Q: What does B3LYP-D4/C-PCM give for the intermediate in the aqueous cleavage of the Ge-Si bond of Ge(SiH3)(OH)2-SiH3 (a cluster model of SiGe) by HO2⁻ (keeping its O-O bond) (3 further explicit waters, etchant at 1 mol/L, associative path; at this point: adduct)?
A: The Ge–Si(leaving group) distance is 2.405 Å.

Q: What does B3LYP-D4/C-PCM give for the intermediate in the aqueous cleavage of the Ge-Si bond of Ge(SiH3)(OH)2-SiH3 (a cluster model of SiGe) by F⁻ (6 further explicit waters, etchant at 1 mol/L, direct path with no adduct; at this point: with the bond broken and a new group on the center)?
A: The Ge–Si(leaving group) distance is 4.077 Å, the length of the new Ge-F bond is 1.800 Å and the ∠(new bond, bond to LG) is 117 °.

Task: estimate the B3LYP-D4/C-PCM result for the second transition state of NH3-aided water attack on the SiGe model cluster Ge(SiH3)(OH)2-SiH3 in aqueous solution (Ge–Si cleavage pathway) (3 further explicit waters, etchant at 1 mol/L, associative path; at this point: Ge-Si breaks) (remark: the vibrations don't confirm a saddle).
Answer: Ge–Si(leaving group) distance 3.559 Å and unsigned wavenumber of the imaginary mode 22 cm-1

Task: estimate the B3LYP-D4/C-PCM result for the intermediate in the aqueous cleavage of the Ge-Si bond of Ge(SiH3)(OH)2-SiH3 (a cluster model of SiGe) by HF2⁻ (4 further explicit waters, etchant at 1 mol/L, direct path with no adduct; at this point: with the bond broken and a new group on the center).
Answer: Ge–Si(leaving group) distance 4.149 Å, length of the new Ge-F bond 1.788 Å and ∠(new bond, bond to LG) 126 °

Q: What does B3LYP-D4/C-PCM give for the intermediate in the aqueous cleavage of the Ge-Si bond of GeH(GeH3)2-SiH3 (a cluster model of SiGe) by water (3 further explicit waters, in pure water, direct path with no adduct; at this point: with the bond broken and a new group on the center)?
A: The Ge–Si(leaving group) distance is 4.904 Å, the length of the new Ge-O bond is 1.927 Å and the ∠(new bond, bond to LG) is 74 °.

Task: estimate the B3LYP-D4/C-PCM result for the transition state in the aqueous oxidation of the Ge-Si bond of GeH2(SiH3)-SiH3 (a cluster model of SiGe) by ClO⁻ (3 further explicit waters, etchant at 1 mol/L, one-step oxidation; at this point: Ge-O forms, Si-O forms, Ge-Si breaks and O-Cl breaks).
Answer: Ge–Si(leaving group) distance 2.484 Å, unsigned wavenumber of the imaginary mode 316 cm-1, r(Ge–O, forming) 2.743 Å and forming bond–leaving group bond angle 41 °

Task: estimate the B3LYP-D4/C-PCM result for the first intermediate in the aqueous oxidation of the Ge-Si bond of Ge(GeH3)(SiH3)(OH)-SiH3 (a cluster model of SiGe) by peracetic acid (3 further explicit waters, etchant at 1 mol/L, multistep oxidation; at this point: with the bond whole).
Answer: Ge–Si(leaving group) distance 2.404 Å

Task: estimate the B3LYP-D4/C-PCM result for the first intermediate in the aqueous cleavage of the Ge-Si bond of Ge(SiH3)(OH)2-SiH3 (a cluster model of SiGe) by HF with H3O⁺ (3 further explicit waters, etchant at 1 mol/L, its parts already together, associative path; at this point: adduct).
Answer: Ge–Si(leaving group) distance 2.403 Å, length of the new Ge-F bond 1.859 Å and ∠(new bond, bond to LG) 99 °

Q: What does B3LYP-D4/C-PCM give for TS2 of the aqueous Ge(SiH3)(OH)2-SiH3 + F⁻ reaction (Ge–Si cleavage, cluster model of SiGe) (3 further explicit waters, etchant at 1 mol/L, associative path; at this point: Ge-Si breaks)?
A: The Ge–Si(leaving group) distance is 3.690 Å and the unsigned wavenumber of the imaginary mode is 39 cm-1.

Q: What does B3LYP-D4/C-PCM give for the second intermediate in the aqueous cleavage of the Ge-Si bond of Ge(SiH3)(OH)2-SiH3 (a cluster model of SiGe) by water (helped by F⁻) (3 further explicit waters, etchant at 1 mol/L, associative path; at this point: with the bond broken and a new group on the center)?
A: The Ge–Si(leaving group) distance is 4.147 Å.

Task: estimate the B3LYP-D4/C-PCM result for the first intermediate in the aqueous cleavage of the Ge-Si bond of Ge(SiH3)(OH)2-SiH3 (a cluster model of SiGe) by water (helped by ethylenediamine) (3 further explicit waters, etchant at 1 mol/L, associative path; at this point: adduct).
Answer: Ge–Si(leaving group) distance 2.400 Å

Task: estimate the B3LYP-D4/C-PCM result for the first intermediate in the aqueous cleavage of the Ge-Si bond of GeH2(OH)-SiH3 (a cluster model of SiGe) by F⁻ (3 further explicit waters, etchant at 1 mol/L, associative path; at this point: adduct).
Answer: Ge–Si(leaving group) distance 2.384 Å, length of the new Ge-F bond 2.203 Å and ∠(new bond, bond to LG) 80 °

Task: estimate the B3LYP-D4/C-PCM result for the third transition state in the aqueous cleavage of the Ge-Si bond of Ge(SiH3)2F-SiH3 (a cluster model of SiGe) by OH⁻ (3 further explicit waters, etchant at 1 mol/L, associative path; at this point: H transfer).
Answer: Ge–Si(leaving group) distance 4.085 Å and unsigned wavenumber of the imaginary mode 1100 cm-1

Task: estimate the B3LYP-D4/C-PCM result for aqueous Ge(SiH3)2F-SiH3 (before any attack on the bond shown by the dash).
Answer: Ge–Si(leaving group) distance 2.404 Å

Q: What does ωB97X-D3(BJ) give for gaseous Ge(SiH3)4 (name: tetrakis(silyl)germane)?
A: The center-to-ligand Ge-Si separation is 2.357 Å and the Si–Ge–Si angle is 109 °.

Q: What does B3LYP-D4/C-PCM give for the first intermediate in the aqueous oxidation of the Ge-Si bond of Ge(SiH3)(OH)2-SiH3 (a cluster model of SiGe) by peracetic acid (3 further explicit waters, etchant at 1 mol/L, multistep oxidation; at this point: adduct)?
A: The Ge–Si(leaving group) distance is 2.399 Å.

Task: estimate the B3LYP-D4/C-PCM result for the first TS in the Ge-Si bond-breaking reaction of HF2⁻(aq) with the SiGe model cluster GeH(OH)2-SiH3 (3 further explicit waters, etchant at 1 mol/L, direct path with no adduct; at this point: Ge-F forms, Ge-Si breaks and 2 H transfers).
Answer: Ge–Si(leaving group) distance 3.481 Å, unsigned wavenumber of the imaginary mode 84 cm-1, r(Ge–F, forming) 1.812 Å and forming bond–leaving group bond angle 166 °

Q: What does B3LYP-D4/C-PCM give for the first intermediate in the aqueous cleavage of the Ge-Si bond of Ge(OH)3-SiH3 (a cluster model of SiGe) by F⁻ (3 further explicit waters, etchant at 1 mol/L, associative path; at this point: adduct)?
A: The Ge–Si(leaving group) distance is 2.392 Å, the length of the new Ge-F bond is 1.985 Å and the ∠(new bond, bond to LG) is 86 °.

Task: estimate the B3LYP-D4/C-PCM result for the second transition state for Ge–Si bond cleavage in Ge(SiH3)(OH)2-SiH3 (SiGe cluster model) by NH3 in aqueous solution (3 further explicit waters, etchant at 1 mol/L, direct path with no adduct; at this point: H transfer).
Answer: Ge–Si(leaving group) distance 4.059 Å and unsigned wavenumber of the imaginary mode 1098 cm-1

Q: What does B3LYP-D4/C-PCM give for the reaction intermediate for Ge–Si bond cleavage by HF2⁻ in the SiGe cluster model Ge(GeH3)2(OH)-SiH3 in aqueous solution (3 further explicit waters, etchant at 1 mol/L, direct path with no adduct; at this point: with the bond broken and a new group on the center)?
A: The Ge–Si(leaving group) distance is 3.977 Å, the length of the new Ge-F bond is 1.829 Å and the ∠(new bond, bond to LG) is 171 °.

Q: What does B3LYP-D4/C-PCM give for the first intermediate in the aqueous cleavage of the Ge-Si bond of GeH(SiH3)F-SiH3 (a cluster model of SiGe) by F⁻ (3 further explicit waters, etchant at 1 mol/L, associative path; at this point: adduct)?
A: The Ge–Si(leaving group) distance is 2.389 Å.

Q: What does B3LYP-D4/C-PCM give for the second intermediate in the aqueous oxidation of the Ge-Si bond of Ge(SiH3)(OH)2-SiH3 (a cluster model of SiGe) by H2O2 with F⁻ (3 further explicit waters, etchant at 1 mol/L, its parts already together, multistep oxidation; at this point: with the bond broken and nothing in its place)?
A: The Ge–Si(leaving group) distance is 5.203 Å.

Task: estimate the B3LYP-D4/C-PCM result for the first transition state in the aqueous oxidation of the Ge-Si bond of Ge(SiH3)(OH)2-SiH3 (a cluster model of SiGe) by H2O2 (6 further explicit waters, etchant at 1 mol/L, multistep oxidation; at this point: Si-O forms and 3 H transfers).
Answer: Ge–Si(leaving group) distance 2.429 Å and unsigned wavenumber of the imaginary mode 586 cm-1

Q: What does B3LYP-D4/C-PCM give for the second transition state in the aqueous oxidation of the Ge-Si bond of Ge(OH)2F-SiH3 (a cluster model of SiGe) by peracetic acid (3 further explicit waters, etchant at 1 mol/L, multistep oxidation; at this point: Si-O forms, Ge-Si breaks, O-O breaks and H transfer)?
A: The Ge–Si(leaving group) distance is 2.381 Å and the unsigned wavenumber of the imaginary mode is 60 cm-1.